Calculated properties

Compound & System & Method & Closest bonding distance of adsorbate W to surface Ru [Å] \\
\hline
WF6 adsorbed on bare Ru(0001) & coverage 0.99 per nm², intact & vdW-DF2 & 2.50 \\